| compound | symmetry | case | theory | remark | result |
|---|---|---|---|---|---|
| (111)-oriented silicon passivated with one hydrogen atom on each topmost atom | - | ordered monolayer of the alkyne C6H10 (Si-H* + R-C≡CH → Si-CH=CHR*, R = butyl), coverage 3.91 molecules nm⁻², 2 per surface cell | r2SCAN+rVV10 on rev-vdW-DF2 geometries | not checked against measurements | average reaction energy per adsorbate (uncoated surface and gas as reference, negative = favourable) -2.38 eV |
| amorphous In-Ga-Zn oxide (In:Ga:Zn = 2:1:3) | - | O atom (bonded to 2 In and 1 Zn; 3.51 Å from the defect) at interstitial H (charge +1; as a hydroxyl; nearest metals In at 2.3 Å, Zn at 2.5 Å, In at 2.6 Å, Zn at 3.0 Å and In at 3.1 Å) | LAK on r2SCAN geometries | such values missed their lab check; a learned potential made the glass | ¹⁷O quadrupole coupling C_Q (eQV_zz/h) 4.50 MHz |
| regular Ga-O bond near the interface of amorphous Al2O3 on β-Ga2O3(-201) | - | 1.8 Å into the β-Ga2O3 from interface 1, total charge 0, reaction: Ga-O + H2 → Ga-H + H-O | RPBE | one path at one site in one model; an end point may not be fully relaxed; not checked against measurements | E$_{TS}$ − E(site⁰) − E(H$_{2}$, gas) 3.85 eV |
| gas-phase dissociative ionization e⁻ + AlMe2(OAc) → AlMe2⁺ + OAc + 2 e⁻ | - | - | B2GP-PLYP-D3(BJ)//ωB97X-D3(BJ) | not checked against measurements | 0 K thermochemical threshold energy 12.07 eV |
| step in which adsorbed CHC(O)CHC(C)O and adsorbed O react to give adsorbed CC(O)CHC(C)O and adsorbed OH on Rh(211) | - | - | RPBE//rev-vdW-DF2 | - | E$_{a}$ relative to separately adsorbed reactants 1.44 eV |
| Pt(PF$_{3}$)$_{3}$ + PF$_{3}$⁺ product channel in the gas-phase dissociation of Pt(PF$_{3}$)$_{4}$⁺ | - | - | ωB97M-V//ωB97X-D3(BJ) | not checked against measurements | dissociation energy (T = 0 K) 4.06 eV |
| gas-phase conversion of Rh(acac) to RhH(CH$_{3}$O)(acac) by oxidative addition of CH$_{3}$OH | - | acac: acetylacetonate | transition-state theory with Eckart tunneling on PBE0-D3(BJ)//ωB97X-D3(BJ) | the same calculation in ωB97M-V missed its lab check on rates; a ground state's spin is unsure; needs a change of spin, so may be far slower; may be far slower at low pressure | log₁₀ k$_{∞}$ at 100 °C (singlet PES, k$_{∞}$ in cm³ molec⁻¹ s⁻¹) -13.2; log₁₀ k$_{∞}$ at 200 °C (singlet PES, k$_{∞}$ in cm³ molec⁻¹ s⁻¹) -13.7; log₁₀ k$_{∞}$ at 300 °C (singlet PES, k$_{∞}$ in cm³ molec⁻¹ s⁻¹) -14.0; log₁₀ k$_{∞}$ at 400 °C (singlet PES, k$_{∞}$ in cm³ molec⁻¹ s⁻¹) -14.1 |
| N on O's site in amorphous InGaZnO4 (cooled at 3 K/ps) | - | at an O site originally bonded to Zn at 1.99 Å, In at 2.03 Å, In at 2.05 Å | DD-PBE0 | a learned potential made the glass; not checked against measurements, and a related check on crystals missed; a single hole may be bound too weakly; one site in one model | donor ionization energy (+1/0) 1.55 eV; (0/-1) CTL below the CBM 1.20 eV; (+1/0) CTL above the VBM 2.12 eV; acceptor ionization energy (0/-1) 2.48 eV |
| hydroxylated (101) surface of α-cristobalite SiO$_{2}$ with 4.9 single silanol groups nm⁻² | - | etch step (*CH2)2(*O)SiF + H(g) → (*CH2)(*O)SiF• + *CH3 (H• breaking the Si-C back bond, from the C side; CH2 in place of two of the site's O neighbours), lateral cell area of 1.63 nm² | r2SCAN+rVV10 | this method missed its lab check on barriers; semilocal DFT tends to lower or remove radicals' barriers | E$_{a}$ from the adsorbed state 1.16 eV; ΔE$_{TS}$ (relative to the separated reactants) 1.08 eV; maximum energy climb along the reaction path, from any state to a later one 1.16 eV |
| reaction AlH(acac)* → Al(acac)* + H* on Al/Ni-terminated NiAl(110) | - | acac: acetylacetonate | harmonic transition-state theory on rev-vdW-DF2 | this method missed its lab check on barriers | log10 k$_{f}$(200 °C) in s⁻¹ 12.2; log10 k$_{f}$(300 °C) in s⁻¹ 12.4; log10 k$_{f}$(400 °C) in s⁻¹ 12.5; log10 of the backward rate constant in site⁻¹ s⁻¹ at 300 °C and unit coverages 11.5 |
| one Al atom replacing Zr in the TiN(111)/o-Hf$_{0.5}$Zr$_{0.5}$O$_{2}$/TiN(111) structure with 5.6 added O per nm² | - | 3.1 Å into the orthorhombic Hf$_{0.5}$Zr$_{0.5}$O$_{2}$ from the electrode's terminating plane at interface 2, site bound to 6 O atoms, 6.3×10¹³/cm² | HSE06 | one site in one model; run without spin | Bader electron transfer from the defect to the electrode -0.41; atoms-in-molecules (AIM) net charge on the aluminum atom 2.56 e |
| gas-phase ligand exchange WH2Cp2 + AlH3 → WH3Cp + AlH2Cp | - | - | transition-state theory with Eckart tunneling on PBE0-D3(BJ)//ωB97X-D3(BJ) | not checked against measurements; in ωB97M-V at 300 °C it's limited by the products' separation, so only an upper bound; a ground state's spin is unsure; one step's saddle wasn't found in DFT; needs a change of spin, so may be far slower; strong spin-orbit coupling is left out | log₁₀ k$_{∞}$ at 100 °C (singlet PES, k$_{∞}$ in cm³ molec⁻¹ s⁻¹) -38.6; log₁₀ k$_{∞}$ at 200 °C (singlet PES, k$_{∞}$ in cm³ molec⁻¹ s⁻¹) -31.5; log₁₀ k$_{∞}$ at 300 °C (singlet PES, k$_{∞}$ in cm³ molec⁻¹ s⁻¹) -26.7; log₁₀ k$_{∞}$ at 400 °C (singlet PES, k$_{∞}$ in cm³ molec⁻¹ s⁻¹) -23.4 |
| Co impurity at the hcp Ru (11-22)[1-100] symmetric tilt GB | - | occupying Ru lattice sites, 4.23 solutes per nm² | PBEsol | the functionals differ on the solute's moment | magnetic moment of the Co solute 0.00 Bohr magnetons |
| (0001) surface of β-Si$_{3}$N$_{4}$ bearing 6.0 OH and 6.0 NH per square nanometer | - | band of the O-H stretch of hydrogen-bonded OH bonded to Si (9 modes per cell), lateral cell size 1.5 nm² | r2SCAN+rVV10 | such values missed their lab check in r2SCAN+rVV10 | harmonic vibrational frequency of the band's lowest mode 3600 cm-1; max. harmonic freq. in the band 3617 cm-1; ω$_{harm}$ for an E-field along the surface normal 3600 cm-1; harmonic wavenumber ν̃ probed by an in-plane electric field 3610 cm-1 |
| near-interfacial V_O defect containing 2 added H atoms, a-Al$_{2}$O$_{3}$ on a-InGaZnO$_{4}$ | - | z = 5.1 Å into amorphous Al$_{2}$O$_{3}$, with z = 0 at interface 2 | HSE06 | one site in one model; includes a wider rearrangement of the stack; a lower structure may be missing; the passivant doesn't stay bonded at the defect; an unsure charge correction; not checked against measurements | binding energy (positive if bound) relative to 2 separate atoms of interstitial H 5.2 Å into the amorphous Al$_{2}$O$_{3}$, Fermi level at the VBM of amorphous InGaZnO$_{4}$ -0.13 eV; binding energy (positive if bound) relative to 2 separate atoms of interstitial H 5.2 Å into the amorphous Al$_{2}$O$_{3}$, Fermi level at mid-gap of amorphous InGaZnO$_{4}$ -0.13 eV; E$_{b}$ (positive = bound) vs. 2 isolated interstitial H atoms 5.2 Å into a-Al$_{2}$O$_{3}$, E$_{F}$ at the CBM of a-InGaZnO$_{4}$ -0.13 eV |
| the gas-phase dissociative ionization e⁻ + TiCp2Cl2 → TiCp2Cl⁺ + Cl + 2 e⁻ | - | - | B2GP-PLYP-D3(BJ)//ωB97X-D3(BJ) | not checked against measurements | 0 K thermochemical threshold energy 9.94 eV |
| the Σ3 (111)[1-10] symmetric tilt grain boundary in rock-salt TiN | - | - | PBEsol | not checked against measurements | ideal work of separation 7.27 J/m2 |
| In-Zn-O in the amorphous phase (In:Zn at. ratio 1:3) | - | In atom (with a share of the trapped electrons; neighbours O at 2.17, 2.22, 2.24 and 2.52 Å; nearest metal Zn at 2.82 Å; 1.39 Å from the defect) at an O vacancy (charge 0; the missing O was bonded to 2 In and 2 Zn; nearest metals In at 1.4 Å, Zn at 2.1 Å, In at 2.7 Å, Zn at 3.2 Å and Zn at 3.3 Å) | LAK ΔSCF on r2SCAN geometries | not checked against measurements; a learned potential made the glass; includes a lasting rearrangement of the glass | In 3d core-level binding energy shift relative to the In average in the defect-free film -0.24 eV |
| anion dissociation (SnOBr$_{2}$⁻ → SnOBr + Br⁻, gas phase) | - | - | ωB97M-V//ωB97X-D3(BJ) | not checked against measurements | dissociation energy (T = 0 K) 2.00 eV |
| cristobalite-like germanium diselenide | I-42d, no. 122 | selenium-site chlorine (ClSe) | r2SCAN+rVV10 with HSE06 band edges | this method missed its lab check | most positive thermodynamically stable charge state 1 e; minimum stable charge state -1 e |
| fluorinated monoclinic HfO2(-111), with 18.3 F per nm² | - | ligand transfer F* + GeCl4 → Cl* + GeFCl3, which hands Cl to a top Hf atom (originally bonded to 5 F and 3 O), 1.31 nm² cell | r2SCAN+rVV10 | this method missed its lab check on barriers; other bonds change too; the product has a lower form; the starting site has a lower form; the surface is metastable, as it has a lower form | overall barrier including desorption (largest rise from any state to a later one) 1.85 eV |
| In-Ga-O in the amorphous phase (In:Ga at. ratio 1:1) | - | In atom (bonded to 6 O; 3.30 Å from the defect) at interstitial H (charge -1; as a hydroxyl; nearest metals Ga at 2.5 Å, In at 2.6 Å, In at 2.8 Å, In at 2.9 Å and In at 3.0 Å) | r²SCAN | not checked against measurements; a learned potential made the glass; metals trap two of the electrons, and in HSE06 such forms are almost never as stable as charge +1; includes a lasting rearrangement of the glass; without the cell's charged background, about 0.2 eV higher per unit of positive charge; with the core hole its sign may differ | initial-state In 1s core-level binding energy shift relative to the In average in the defect-free film -0.18 eV; defect-induced initial-state shift in the In 1s binding energy of the same atom -0.07 eV |
| one added water molecule (whole or as two hydroxyls) in amorphous In-Ga-Zn oxide (In:Ga:Zn = 10:1:1) | - | at a site beside a void where it rests at charge 0 as two hydroxyls, with O bonded to In at 2.12 Å, In at 2.14 Å, and O bonded to In at 2.12 Å, In at 2.18 Å, Fermi level at the conduction band minimum, against water vapour | HISS | a learned potential made the glass; not checked against measurements, and a related check on crystals missed; without dispersion; one site in one model | formation energy in charge state 0 -1.29 eV |
| AlN(10-10), with one NH2 on each top Al and one H on each top N | - | band of the N-H stretch of hydrogen-bonded NH2 bonded to Al (one mode per cell) at the reacting site after the step N-H* + HfCl4 → N-HfCl3* + HCl, 0.9 nm² cell | rev-vdW-DF2 | the product may have lower forms | harmonic normal-mode frequency 3240 cm-1 |